First-principles data

Task: estimate the ωB97M-V/SMD//B3LYP-D4 result for SiH(SiH3)(OH)-SiH3 + CH3CO3H + HF in water, oxidation at the Si-Si bond (cluster model of silicon) (3 further explicit waters, etchant at 1 mol/L, its parts already together, multistep oxidation) (remark: this method missed its lab check).
Answer: electronic energy of the pre-reaction complex with respect to the separated reactants -37.8 kJ mol⁻¹, ΔE_elec of TS1 (Si–O formation, H transfer) vs. separated reactants 6.1 kJ mol⁻¹, electronic energy of the intermediate adduct with respect to the isolated reactants 1.0 kJ mol⁻¹, ΔE_TS2 vs. isolated reactants, Si-O formation + Si-Si scission + O-O scission + H transfer 22.1 kJ mol⁻¹ and ΔE_el(separated reactants → product complex) -580.4 kJ mol⁻¹